Computed values

With DFT (r2SCAN), we obtain for H in an interstitial position ($\mathrm{H_{i}}$) in IrO$_2$ (space group P4$_2$/mnm, tetragonal) (energetically preferred site, H with 1 neighboring O) a Bader charge on H of 0.65 e and a Bader atomic volume of hydrogen of 1.2 Å3.
Calculations on cleavage fracture along a (0001) sheet of H_i defects in Ru (space group P6$_3$/mmc, hexagonal) (after cleavage and relaxation with H left on the surface, electrically neutral slab, plane-to-plane distance 2.13 Å where cut, H areal density in the plane 15.79 atoms/nm² or 1 per primitive mesh) with DFT (r2SCAN) yield a Bader charge on H of -0.24 e, a shortest hydrogen-ruthenium distance of 1.874 angstrom and a z(H) − z(topmost host atom) of 1.04 angstrom.
Calculations on an O vacancy capturing one H in amorphous In-Ga-O (In:Ga = 1:2) (charge 0, H coordinated by 2 Ga (1.62 Å, 1.93 Å), nearest-neighbour O of H at 2.44 Å) with DFT (r2SCAN) (remark: a learned potential made the glass) yield a Bader charge of H of -0.44 e.
With DFT (r2SCAN), we obtain for cleavage through a sheet of interstitial H in the (110) plane of Mo (space group Im-3m) (3.56 H per nm² or 1 per 4 primitive cells of the plane, neutral cell, cut between atomic planes 2.23 Å apart, with H in the crystal before cleaving) a Bader charge on H of -0.55 e, a shortest hydrogen-molybdenum distance of 1.828 angstrom and an expansion perpendicular to the sheet of 0.07 angstrom.
With DFT (r2SCAN), we obtain for hydrogen interstitial (H_i) in amorphous In-Zn oxide with In:Zn = 5:1 (charge 0, H coordinated by 2 In (2.03 Å, 2.12 Å), nearest-neighbour O of H at 2.20 Å) (remark: a learned potential made the glass) a Bader charge of H of -0.17 e.
Calculations on cleavage fracture along a (111) sheet of H_i defects in Rh (space group Fm$\bar{3}$m, cubic) (hydrogen sheet concentration 4.0/nm², equivalent to 1 in every 4 primitive planar cells, neutral supercell, split at an interlayer distance of 2.19 Å and then relaxed, H on the exposed face) with DFT (r2SCAN) yield a Bader charge on H of -0.19 e, a shortest hydrogen-rhodium distance of 1.841 angstrom and a z(H) − z(topmost host atom) of 0.96 angstrom.
With DFT (r2SCAN), we obtain for H migration by the interstitial mechanism in TiSi2 (space group Fddd) (with a the shortest axis and c the longest, at the highest saddle for diffusion within the (001) plane, H next to 2 Si and 1 Ti) a Bader charge on H of -0.84 e and a Bader atomic volume of hydrogen of 5.1 Å3.
With DFT (r2SCAN), we obtain for an extra H atom in amorphous Ni50Zr50 (in one cell, at the highest saddle of the easiest endless path, with nearby atoms Zr 1.93, Zr 1.96, Zr 1.97 Å away) (remark: a learned potential made the glass) a Bader charge on H of -0.69 e, an estimated hydrogen partial volume v_H of 2.6 Å3 and a max. displacement u$_{max}$ of the host atoms (reached by Ni) of 0.26 angstrom.
With DFT (r2SCAN), we obtain for interstitial H in amorphous Ga-Zn oxide (Ga:Zn = 1:1) (charge 0, with H bonded to Zn at 1.72 Å, Zn at 1.81 Å, and 2.49 Å from the nearest O) (remark: a learned potential made the glass) a Bader charge of H of -0.19 e.
With DFT (r2SCAN), we obtain for H trapped at a vacancy of B in TiB2 (space group P6/mmm) (H next to 1 B) a Bader charge on H of -0.54 e and a Bader atomic volume of hydrogen of 4.2 Å3.
Calculations on interstitial H in amorphous InGaZnO4 (charge 0, with H bonded to Zn at 1.71 Å, In at 2.21 Å, and 2.57 Å from the nearest O) with DFT (r2SCAN) (remark: a learned potential made the glass) yield a Bader charge of H of -0.21 e.
With DFT (r2SCAN), we obtain for interstitial hydrogen in amorphous indium gallium zinc oxide (In:Ga:Zn = 1:3:2) (H attached to both Zn (1.79 Å) and Ga (1.95 Å), 2.37 Å from the closest O, charge state q = 0) (remark: a learned potential made the glass) a Bader charge of H of -0.23 e.
Calculations on an O vacancy capturing one H in amorphous Ga-Zn-O (Ga:Zn = 2:1) (charge 0, H coordinated by 2 Ga (1.72 Å, 1.74 Å), nearest-neighbour O of H at 2.69 Å) with DFT (r2SCAN) (remark: a learned potential made the glass) yield a Bader charge of H of -0.46 e.
Calculations on V_O containing one H in amorphous In_2Ga_3Zn_1O_x (charge 0, H coordinated by 2 In (1.94 Å, 2.08 Å), nearest-neighbour O of H at 2.59 Å) with DFT (r2SCAN) (remark: a learned potential made the glass) yield a Bader charge of H of -0.48 e.
With DFT (r2SCAN), we obtain for V_O containing one H in amorphous In_2Ga_1Zn_1O_x (charge 0, H coordinated by 2 In (1.95 Å, 2.03 Å), nearest-neighbour O of H at 2.60 Å) (remark: a learned potential made the glass) a Bader charge of H of -0.46 e.
Calculations on one hydrogen atom introduced into the amorphous WN structure (individual cell, minimum-energy site, local environment: N at 1.03, 2.38, 2.49 Å) with DFT (r2SCAN) (remark: a learned potential made the glass) yield a Bader charge on H of 0.44 e, an estimated hydrogen partial volume v_H of -1.1 Å3 and a max. displacement u$_{max}$ of the host atoms (reached by N) of 0.56 angstrom.
Calculations on interstitial H diffusion in CTa$_2$ (space group P$\bar{3}$m1, trigonal) (highest saddle point for diffusion in the (001) plane, H coordinated by 3 Ta) with DFT (r2SCAN) yield a Bader charge on H of -0.69 e and a Bader atomic volume of hydrogen of 4.7 Å3.
Calculations on H in an interstitial position ($\mathrm{H_{i}}$) in Re (space group P6$_3$/mmc, hexagonal) (energetically preferred site, H with 6 neighboring Re) with DFT (r2SCAN) yield a Bader charge on H of -0.32 e and a Bader atomic volume of hydrogen of 2.7 Å3.
Calculations on one hydrogen atom introduced into the amorphous Ti$_{35}$Si$_{22}$N$_{43}$ structure (individual cell, minimum-energy site, local environment: Ti at 1.84, 1.84, 1.93 Å) with DFT (r2SCAN) (remark: a learned potential made the glass) yield a Bader charge on H of -0.54 e, an estimated hydrogen partial volume v_H of 2.9 Å3, a change in the cell's magnetic moment on adding H of 0.31 μB and a max. displacement u$_{max}$ of the host atoms (reached by Ti) of 0.14 angstrom.
Calculations on an O vacancy holding one H in amorphous In-Ga-Zn oxide (In:Ga:Zn = 3:1:2) (charge 0, with H bonded to In at 1.89 Å, In at 1.91 Å, and 2.33 Å from the nearest O) with DFT (r2SCAN) (remark: a learned potential made the glass) yield a Bader charge of H of -0.41 e.
With DFT (r2SCAN), we obtain for hydrogen interstitial at an intrinsic-type stacking fault with (111) fault plane in InSb (space group F$\bar{4}$3m, cubic) (q = +1) a Bader charge of H at the lowest-energy site in the fault of -0.38 e, a d$_{min}$(H–X) at the minimum-energy site in the fault, X = any neighbouring atom of 1.75 angstrom, a hydrogen Bader net charge away from the fault (bulk-like site) of -0.38 e and a shortest interatomic distance to H at a site far from the fault of 1.748 angstrom.
Calculations on V_O containing one H in amorphous In_1Ga_4Zn_1O_x (charge state 0, H–Zn bonds 1.67 and 2.05 Å, H–In bond 2.15 Å, shortest H–O distance 2.60 Å) with DFT (r2SCAN) (remark: a learned potential made the glass) yield a Bader charge of H of -0.48 e.
With DFT (r2SCAN), we obtain for H in an interstitial position ($\mathrm{H_{i}}$) in AlCTa$_2$ (space group P6$_3$/mmc, hexagonal) (another low-energy site, H coordinated by 3 Ta, 3 Al and 1 C, 2.09 Å from the nearest ideal Ta lattice site) a Bader charge on H of -0.70 e and a Bader atomic volume of hydrogen of 5.4 Å3.
Calculations on one hydrogen atom introduced into the amorphous TiSi structure (single supercell, lowest-energy position, d(Ti) = 1.86, 1.89, 1.92, 1.93 Å) with DFT (r2SCAN) (remark: a learned potential made the glass) yield a Bader charge on H of -0.68 e, an estimated hydrogen partial volume v_H of 1.6 Å3 and a max. displacement u$_{max}$ of the host atoms (reached by Ti) of 0.10 angstrom.